DFT results

r2SCAN gives cubic molybdenum (Im-3m, No. 229) (in compression along [111], other stresses relaxed) (remark: past the first instability in r2SCAN) a Mo–Mo distance for the most elongated neighbor pair under 12% compressive strain of 2.799 Å, a Mo–Mo distance for the most elongated neighbor pair under 14% compressive strain of 2.815 Å, a Mo–Mo distance for the most elongated neighbor pair under 16% compressive strain of 2.832 Å, a Mo–Mo distance for the most elongated neighbor pair under 18% compressive strain of 2.856 Å, a Mo–Mo distance for the most elongated neighbor pair under 20% compressive strain of 2.884 Å and a Mo–Mo distance for the most elongated neighbor pair under 22% compressive strain of 2.907 Å.